| compound | symmetry | theory | net moment [μB/atom] |
|---|---|---|---|
| hexagonal LaPt2Al | P6_3/mmc | r²SCAN | 0.0 |
| rhombohedral LiCo(CO3)2 | R-3 | r²SCAN | 0.0 |
| rhombohedral CrF3 | R-3c | GGA-PBE | 0.0 |
| cubic CsGeBr3 | Pm-3m | r2SCAN+rVV10 | 0.0 |
| monoclinic Na4Ag2S3 | C2 | r²SCAN | 0.0 |
| MgVO3 | P-1 | r2SCAN+rVV10 | 0.0 |
| Na2MoPdAs2 | Pccm | r²SCAN | 0.0 |
| Li2Zn2W3O12 | P1 | r²SCAN | 0.0 |